DFT results

Task: estimate the r2SCAN meta-GGA result for the Ca2PtAu(010) surface (P2_1/m) (8.8 Å film).
Answer: average nearest-neighbor distance 2.852 angstrom, film thickness (nucleus to nucleus) 6.587 angstrom and shortest nearest-neighbor distance 2.781 angstrom

Task: estimate the r2SCAN meta-GGA result for the SrMgAu(001) surface (Pnma) (17.8 Å film).
Answer: average nearest-neighbor distance 2.936 angstrom, film thickness (nucleus to nucleus) 16.89 angstrom and shortest nearest-neighbor distance 2.715 angstrom

Task: estimate the r2SCAN meta-GGA result for the K2NaBi(10-10) surface (P6_3/mmc) (4.9 Å film).
Answer: average nearest-neighbor distance 3.143 angstrom, film thickness (nucleus to nucleus) 3.965 angstrom and shortest nearest-neighbor distance 2.859 angstrom

Q: What does r2SCAN meta-GGA give for the Ti2HfMoC4(010) surface (C2/m) (6.2 Å film)?
A: The average nearest-neighbor distance is 2.054 angstrom, the film thickness (nucleus to nucleus) is 4.759 angstrom and the shortest nearest-neighbor distance is 2.000 angstrom.

Q: What does r2SCAN meta-GGA give for the (110) surface of Au3Sn2Bi2 (C2/m) (12.1 Å film)?
A: The average nearest-neighbor distance is 2.771 angstrom, the film thickness (nucleus to nucleus) is 10.72 angstrom and the shortest nearest-neighbor distance is 2.730 angstrom.

Q: What does r2SCAN meta-GGA give for the (100) surface of BaMgZnGa2 (I-4m2) (6.8 Å film)?
A: The average nearest-neighbor distance is 2.777 angstrom, the film thickness (nucleus to nucleus) is 4.723 angstrom and the shortest nearest-neighbor distance is 2.553 angstrom.

Task: estimate the r2SCAN meta-GGA result for the Ti3Fe2Al(101) surface (P4/mmm) (11.1 Å film).
Answer: average nearest-neighbor distance 2.494 angstrom, film thickness (nucleus to nucleus) 9.745 angstrom and shortest nearest-neighbor distance 2.275 angstrom

Q: What does r²SCAN+D3(BJ) give for an ultrathin sheet of MoVS4 (C2/m) (2 layers)?
A: The average nearest-neighbor distance is 2.355 angstrom, the thickness between the outermost atoms is 9.052 angstrom and the average interlayer spacing is 6.022 angstrom.

Task: estimate the r2SCAN meta-GGA result for the BaSrO2(11-20) surface (P-6m2) (7.3 Å film).
Answer: average nearest-neighbor distance 2.444 angstrom, film thickness (nucleus to nucleus) 5.880 angstrom and shortest nearest-neighbor distance 2.404 angstrom

Task: estimate the DFT (PBEsol) result for the Mn2FeCo(100) surface (I4/mmm) (3.4 Å film).
Answer: average nearest-neighbor distance 2.307 angstrom, film thickness (nucleus to nucleus) 2.306 angstrom and shortest nearest-neighbor distance 2.226 angstrom

Q: What does HSE06 hybrid DFT give for the Ga2Al2NP3(010) surface (Cm) (9.1 Å film)?
A: The average nearest-neighbor distance is 2.108 angstrom, the film thickness (nucleus to nucleus) is 8.084 angstrom and the shortest nearest-neighbor distance is 1.799 angstrom.

Q: What does DFT (PBEsol) give for a (001)-oriented film of MoNiB2 (about 13 Å thick (on the ordered crystal's own axes), with Co for the outermost Ni)?
A: The average nearest-neighbor distance is 1.973 angstrom, the thickness between the outermost atoms is 12.33 angstrom and the separation between a replacement atom and the closest atom in the rest of the thin film is 1.988 angstrom.

Task: estimate the HSE06 hybrid DFT result for the (110) surface of Ga2NP (Pmc21) (12.1 Å film).
Answer: average nearest-neighbor distance 2.020 angstrom, film thickness (nucleus to nucleus) 10.98 angstrom and shortest nearest-neighbor distance 1.815 angstrom

Q: What does DFT (PBEsol) give for a (100)-oriented film of Pt4Ni5 (about 8 Å thick ({110} on the underlying cubic axes), with Fe for the outermost Ni)?
A: The average nearest-neighbor distance is 2.468 angstrom, the thickness between the outermost atoms is 6.562 angstrom and the separation between a replacement atom and the closest atom in the rest of the thin film is 2.393 angstrom.

Task: estimate the r²SCAN+D3(BJ) result for an ultrathin sheet of TiSn4S5Se5 (Cm) (2 layers).
Answer: average nearest-neighbor distance 2.567 angstrom, thickness between the outermost atoms 9.360 angstrom and average interlayer spacing 6.086 angstrom

Q: What does r2SCAN meta-GGA give for the YRu4Sn6(001) surface (I-42m) (14.7 Å film)?
A: The average nearest-neighbor distance is 2.669 angstrom, the film thickness (nucleus to nucleus) is 13.81 angstrom and the shortest nearest-neighbor distance is 2.568 angstrom.

Task: estimate the r2SCAN meta-GGA result for the K2BF6(010) surface (Cm) (5.2 Å film).
Answer: average nearest-neighbor distance 1.799 angstrom, film thickness (nucleus to nucleus) 4.799 angstrom and shortest nearest-neighbor distance 1.385 angstrom

Q: What does r2SCAN meta-GGA give for the In3Ga2As3Sb2(100) surface (Imm2) (4.3 Å film)?
A: The average nearest-neighbor distance is 2.549 angstrom, the film thickness (nucleus to nucleus) is 3.493 angstrom and the shortest nearest-neighbor distance is 2.390 angstrom.

Q: What does r2SCAN meta-GGA give for the TiRu3RhAl3(110) surface (P4mm) (10.6 Å film)?
A: The average nearest-neighbor distance is 2.555 angstrom, the film thickness (nucleus to nucleus) is 8.637 angstrom and the shortest nearest-neighbor distance is 2.500 angstrom.

Task: estimate the r2SCAN meta-GGA result for the (100) surface of CaCo2B2N (I4/mmm) (3.4 Å film).
Answer: average nearest-neighbor distance 1.786 angstrom, film thickness (nucleus to nucleus) 2.015 angstrom and shortest nearest-neighbor distance 1.363 angstrom

Q: What does r2SCAN meta-GGA give for the Co3Pd(100) surface (I4/mmm) (5.4 Å film)?
A: The average nearest-neighbor distance is 2.520 angstrom, the film thickness (nucleus to nucleus) is 3.869 angstrom and the shortest nearest-neighbor distance is 2.490 angstrom.

Q: What does r2SCAN meta-GGA give for the tr6-CaSi2(11-20) surface (7.7 Å film)?
A: The average nearest-neighbor distance is 2.521 angstrom, the film thickness (nucleus to nucleus) is 6.273 angstrom and the shortest nearest-neighbor distance is 2.271 angstrom.

Q: What does r2SCAN meta-GGA give for the (110) surface of Rh5Ni (P4/mmm) (3.8 Å film)?
A: The average nearest-neighbor distance is 2.504 angstrom, the film thickness (nucleus to nucleus) is 1.770 angstrom and the shortest nearest-neighbor distance is 2.439 angstrom.

Q: What does r2SCAN meta-GGA give for the PdAu2Sn6(100) surface (C2/m) (20.2 Å film)?
A: The average nearest-neighbor distance is 2.755 angstrom, the film thickness (nucleus to nucleus) is 19.63 angstrom and the shortest nearest-neighbor distance is 2.669 angstrom.